Formula & Space group & Case & Method & Remark & Result \\
\hline
wurtzite GaN & P63mc & Fe on Ga's site next to O on N's site, charge +1, spin 5/2, about Cs symmetry, nucleus: Fe with 3 N at 1.94 Å and 1 O at 2.03 Å, part of the defect and with the most spin & r²SCAN on HSE06 geometries & transition-metal guests' couplings missed their lab check; the orbital term is left out, and may be large & A$_{iso}$(⁵⁷Fe) -9.29 MHz; iron-57 axial hyperfine constant (A∥ − A$_{iso}$)/2 -0.12 MHz \\
freestanding monolayer h-BN with Ru substituted at the N site & - & - & r²SCAN+rVV10 + SOC & the conduction band edge is a weakly bound state; such values missed their lab check & E$_{CBM}$ - E(+/0) 4.90 eV; E$_{CBM}$ - E(0/-) 2.00 eV \\
δ-ZnCl2(100) & - & reaction ZnI2* → Zn vacancy + ZnI2(g) at a top Zn atom (originally bonded to 4 Cl), 1.82 nm² cell & RPBE//r²SCAN+rVV10 & not checked against measurements & etch product desorption energy 0.90 eV \\
polar o-phase (Pca21) Hf$_{0.5}$Zr$_{0.5}$O$_{2}$ (111) layer between two grounded Pt (111) contacts & - & 6 cation planes thick, ordered alloy, fcc Pt strained to fit the film, abrupt single-domain model, polarization counted from cubic fluorite, with Nb in place of all the outermost cations and 1/2 O added for each outermost cation at its top interface, polarized toward the top interface & r²SCAN+rVV10 & not checked against measurements; the film became distorted at an interface & avg. out-of-plane polar cation–anion offset (bulk) 0.17 Å \\
ordered AlSb$_{0.125}$As$_{0.875}$ & F$\bar{4}$3m & Te$_{\mathrm{As}}$ center, ordered alloy, 24g site, 4 Al nearest neighbours at a mean 2.47 Å, elemental reservoirs & HSE06 & not checked against measurements & formation energy with the Fermi level at midgap 0.31 eV; stable charge state q at midgap E$_{F}$ 1 e; charge-state +1 formation energy (E$_{F}$ at the VB maximum) -0.53 eV \\
SiHI2 adsorbed on Ni-terminated δ-Ni2Si(100) (axes b < a < c) precovered with 5.7 CO per nm² & - & 1.05 nm² cell & rev-vdW-DF2 & this method missed its lab check on clean surfaces; the layer rearranges into a higher form than its reference, and a lower one may exist & formation energy E$_{f}$ with respect to gaseous HI, SiH$_{4}$ and H$_{2}$ -3.12 eV \\
a 5-atom Bi cluster on bare TaC(100) & - & unreacted with the surface & PBEsol & the same calculation in r2SCAN+rVV10 missed its lab check & total energy difference, heaped or upright configuration minus flat-lying configuration -0.26 eV \\
silanol-terminated SiO$_{2}$ (α-cristobalite, (101) face) with 4.9 single ≡Si–OH sites per nm² & - & F atom (in F4H3N2W; bonded to W) of the adsorbed product of the step O-WF5* + N2H4 → O-WF4(NHNH2)* + HF (earlier: WF6 binds at O-H and loses F as HF), surface coverage 0.61 nm⁻² & r²SCAN ΔSCF on r²SCAN+rVV10 geometries & its lab check passed, but had no case like this; the product may have lower forms; less sure, as electrons probably drifted into a level that the hole pulls down & binding energy E$_{b}$ of the fluorine 1s level with respect to the vacuum level of the surface without adsorbates (calibrated to one measured line) 691.19 eV \\
gallium zinc oxide (amorphous, 1 Ga per 5 Zn) & - & Ga atom (bonded to 4 O at 1.82 to 1.90 Å), melt-quench model no. 7, without defects & LAK on r²SCAN geometries & such values missed their lab check; a learned potential made the glass & C_Q (e²qQ/h) of ⁷¹Ga 6.8 MHz \\
free-standing Hf$_{0.5}$Zr$_{0.5}$O$_{2}$ slab (parent phase: tetragonal P42/nmc, orientation: (001), cation layers: 6) & - & indices in the a, b, c = 3.6, 3.6, 5.2 Å setting, Hf/Zr alternating plane by plane, after adsorption of 1 NH$_{3}$ per side per 26 Å² cell & r²SCAN+rVV10 & not checked against measurements; the film left that phase as it relaxed, and what it became depends on the search; the bare film is only metastable & average adsorption energy E$_{ads}$ per NH$_{3}$ molecule, referenced to the clean slab (negative if favourable) -1.599 eV \\
zinc-blende gallium monoarsenide & F$\bar{4}$3m & Be$_{\mathrm{Ga}}$-V$_{\mathrm{As}}$ pair, total magnetic moment 0 μB for q = 0 and 1 μB for q = -1, metastable configuration at q = 0 & DD-r²SCAN & one charge is never the lowest (negative U) & mass-weighted atomic displacement between the relaxed 0 and -1 charge states 5.34 amu^½ Å; maximum atomic displacement between charge states 0 and -1 0.59 Å \\
gallium zinc oxide (amorphous, 1 Ga per 2 Zn) & - & Ga atom (bonded to 5 O; to 4 O without the defect; 3.69 Å from the defect) at an O vacancy holding one H (charge +1; as H on metal; the missing O was bonded to 2 Ga and 1 Zn; nearest metals Ga at 2.1 Å, Zn at 2.3 Å, Ga at 2.4 Å, Ga at 3.0 Å and Zn at 3.2 Å) & HSE06 on r²SCAN geometries & such values missed their lab check; a learned potential made the glass; includes a lasting rearrangement of the glass & C_Q (e²qQ/h) of ⁷¹Ga -18.8 MHz \\
silicon (100)-(2×1) with a single hydrogen on each dimer atom & - & etch step (*Si)2(*SiH)SiCl + Cl(g) → (*Si)(*SiH)SiCl2 + *Si• (Cl• breaking the Si-Si back bond), 1.18 nm² supercell & r²SCAN+rVV10 & not checked against measurements; without the halogen atom's spin-orbit coupling & reaction energy from the separated reactants to the product -1.64 eV \\
a C dangling bond (backed by three Si) with added SH near the interface of Al2O3 on 4H-SiC(0001) & - & 1.1 Å into the 4H-SiC from interface 2, the C face, (000-1), of 4H-SiC against Al2O3 & HSE06 & one site in one model; the glass itself may hold the carrier; a lower structure may be missing; the passivant doesn't stay bonded at the defect; the defect moves or rebonds away from this site; its depth differs with its charge; this method missed its lab check & defect level (-1/-2) above E$_{V}$ of 4H-SiC 2.92 eV \\
ditantalum carbide & P$\bar{3}$m1 & Ga diffusion by exchange with a vacancy, substituting for Ta, as a complex with a vacant Ta site & optB86b-vdW on r²SCAN geometries & not checked against measurements; activation energies built on it missed their lab check & activation energy for migration within the (001) plane 3.47 eV; upper bound on the migration barrier for three-dimensional diffusion 5.32 eV; highest saddle-point energy for solute jumps, relative to the most stable solute–vacancy pair 3.47 eV \\
3C-carborundum & F$\bar{4}$3m & Si$_{\mathrm{C}}$ center, μ$_{tot}$(q = +1) = 1 μB, μ$_{tot}$(q = 0) = 0 μB & r²SCAN + one-dimensional multiphonon theory with HSE06 coupling & other routes probably dominate; such values missed their lab check badly, and real capture can be far faster & direct NMP electron capture cross section, 300 K, charge state +1 1.5e-22 cm² \\
indium gallium oxide (amorphous, 1 In per 5 Ga) & - & O atom (bonded to 1 In and 2 Ga; 3.15 Å from the defect) at an O vacancy (charge +2; the missing O was bonded to 1 In and 2 Ga; nearest metals Ga at 2.1 Å, In at 2.3 Å, Ga at 3.1 Å, Ga at 3.5 Å and In at 3.6 Å) & r²SCAN & not checked against measurements; a learned potential made the glass; without the cell's charged background, about 0.2 eV higher per unit of positive charge; with the core hole its sign may differ & initial-state ΔBE(O 1s) vs. the O mean in the defect-free film -0.77 eV; change in the atom's initial-state O 1s binding energy on introducing the defect -0.03 eV \\
iron monoaluminide & Pm$\bar{3}$m & under uniaxial tension along [111], all other stress components relaxed & r²SCAN & a lower, probably false magnetic state was set aside; run without spin, though a magnetic state lies lower at the highest stress; past the first instability in r2SCAN & true stress at 32.5% tensile strain 30.9 GPa \\
monoclinic zirconium oxide & - & Cl$_{\mathrm{O}}$-Sr$_{\mathrm{Zr}}$ pair, charge -2, spin 1/2, on the O site with 3 Zr at a mean 2.09 Å, about C1 symmetry, nucleus: Sr with 6 O at 2.28 to 2.52 Å and 1 Cl at 2.74 Å, part of the defect, 3.64 Å from the atom with the most spin & HSE06 & the isotropic part lacks core polarization & isotropic hyperfine interaction constant A$_{iso}$ for ⁸⁷Sr 0.31 MHz; axial hyperfine constant b(⁸⁷Sr) (with A∥ = a + 2b) -0.08 MHz \\
gas-phase formation of GeH$_{3}$I and AlHI$_{2}$ from GeH$_{4}$ and AlI$_{3}$ via ligand exchange & - & - & r²SCAN-D4//ωB97X-D3(BJ) & not checked against measurements & enthalpy change from reactants to products at 298 K 65.5 kJ mol⁻¹ \\
single Hf atom on suspended h-BN monolayer containing one Stone-Wales (5-7-7-5) defect & - & relaxed adsorption geometry, approach from above, periodic sheet of 72 atoms & HSE06+rVV10 on r²SCAN+rVV10 geometries & the atom heals the defect & HOMO energy relative to the vacuum level on the atom's side -4.08 eV; LUMO energy relative to the vacuum level on the atom's side -2.66 eV \\
amorphous In$_{2}$O$_{3}$ (a-In$_{2}$O$_{3}$) & - & O atom (neighbours In at 2.10 Å (which has 5 O), In at 2.16 Å (6 O), In at 2.19 Å (6 O)), quenched structure 2 without defects, reorganized into a lower-energy form, spectrum broadened by 1 eV, energy scale aligned using the measured ZnO peak & r²SCAN with half a core hole & such values missed their lab check; a learned potential made the glass & O K-edge XANES onset energy at σ = 0.25 Mb 530.61 eV; E$_{centroid}$ (O K-edge XAS, 528–548 eV) 538.17 eV; X-ray absorption peak energy E$_{p}$ (O K edge, 1st of 2 peaks) 533.1 eV; O K-edge absorption peak energy (2nd of 2 peaks) 536.8 eV \\
SiHF3 adsorbed on Si-terminated HfSi(210) (axes b < c < a) & - & - & rev-vdW-DF2 & some starts fell apart, so it may be short-lived & minimum bond length from adsorbed-species silicon to surface hafnium 2.72 Å; minimum bond length from adsorbed-species hydrogen to surface hafnium 1.96 Å; minimum bond length from adsorbed-species fluorine to surface hafnium 2.19 Å; maximum F-Si bond length within the adsorbate 1.76 Å; Si–H bond length in the adsorbate 1.64 Å \\
SiGe (F-43m) with Zn on 3.12% of the Si sites (7.3×10²⁰ cm⁻³) & - & ordered alloy, periodic array of neutral dopants, at the undoped r2SCAN lattice, no spin-orbit coupling & TASK on r²SCAN geometries & the same calculation in HSE06 missed its lab check & computed doping-induced band gap change between the host-like band edges -0.188 eV \\
rutile GeO2 & P42/mnm & Al on Ge's site next to Ga on Ge's site, charge -1, spin 1/2, about Cs symmetry & PBEsol on HSE06 geometries & - & total net spin on aluminum atoms -0.01 electrons; total net spin on gallium atoms 0.00 electrons; total net spin on germanium atoms -0.03 electrons; total net spin on oxygen atoms 1.03 electrons \\
N vacancy near the interface of pseudomorphic Al$_{0.5}$Ga$_{0.5}$N on GaN(0001) & - & 1.6 Å inside GaN from its Ga-polar (0001) interface with Al$_{0.5}$Ga$_{0.5}$N (interface 1), bonded to 4 Ga & HSE06 & one site in one model; a metastable level; this method missed its lab check & +3/+2 trap level above the GaN valence band edge 0.48 eV; E$_{C}$ − E$_{t}$ (+3/+2, GaN) 2.73 eV; +3/+2 trap level above the Al$_{0.5}$Ga$_{0.5}$N valence band edge 0.87 eV; E$_{C}$ − E$_{t}$ (+3/+2, Al$_{0.5}$Ga$_{0.5}$N) 3.28 eV; +2/+1 trap level above the GaN valence band edge 0.40 eV; E$_{C}$ − E$_{t}$ (+2/+1, GaN) 2.81 eV \\
the reaction SiH2I2* → SiHI2* + H* on Si-terminated PtSi(011) (axes b < a < c) precovered with 17.7 Pt per nm² & - & 1.58 nm² cell & optB88-vdW//rev-vdW-DF2 & the same calculation in rev-vdW-DF2 missed its lab check on clean surfaces' barriers; the saddle is mainly another motion than the bond's breaking & transition-state energy referenced to the vapor-phase reactant -1.39 eV; transition-state energy relative to that on the clean surface, both referenced to the gas phase -1.19 eV \\
MgZnO2 (Pmc21) with Ga on 3.12% of the Zn sites (6.6×10²⁰ cm⁻³) & - & ordered alloy, periodic array of neutral dopants, at the undoped r2SCAN lattice, no spin-orbit coupling & r²SCAN & the same calculation in HSE06 missed its lab check & Fermi energy E$_{F}$ above the valence-band maximum (VBM) 3.363 eV; blue shift of the absorption edge 0.713 eV; electron optical effective mass 0.438 m_e; bare plasma energy 1.44 eV \\
5-atom rhodium cluster supported on the bare (10$\bar{1}$0) surface of wurtzite ZnO & - & lowest-energy isomer identified, without surface reaction & r²SCAN+rVV10 & this method missed its lab check; the intact adatom is only metastable & binding energy per atom relative to isolated adatoms (positive = bound) 1.45 eV; energy required to detach a single atom from the cluster onto the bare surface as an isolated adatom 2.15 eV \\
monoclinic HfO2 & P21/c & Nb on Hf's site next to Zr on Hf's site, charge 0, spin 1/2, about C1 symmetry & HSE06 & - & total net spin on hafnium atoms 0.03 electrons; total net spin on niobium atoms 0.77 electrons; total net spin on oxygen atoms 0.19 electrons; total net spin on zirconium atoms 0.01 electrons \\
rutile TiO$_{2}$ with 1 Ti replaced by Gd and 1 interstitial hydrogen in a supercell of 16 formula units & - & lowest-energy configuration found, relaxed to zero stress, space group P1, parent rutile axes with a ≤ b & PBEsol on r²SCAN+rVV10 geometries & not checked against measurements; the rutile cell can't hold a distortion that may lower it & average BEC of O along a -2.96 e; average O Born charge Z* parallel to b -2.96 e; average Born effective charge of O along the c axis -3.55 e; average BEC of H along a 0.86 e; average H Born charge Z* parallel to b 0.52 e; average Born effective charge of H along the c axis 0.42 e \\
gaseous SiF3(NEtMe) & - & name: (ethylmethylamino)trifluorosilane & binary-encounter-Bethe (BEB) theory on G0W0 levels//ωB97X-D3(BJ) & not checked against measurements & electron-impact TICS at 70 eV 15.6 Å²; electron-impact TICS at 100 eV 15.9 Å²; electron-impact TICS at 200 eV 13.4 Å²; electron-impact TICS at 500 eV 8.31 Å²; electron-impact TICS at 1000 eV 5.15 Å² \\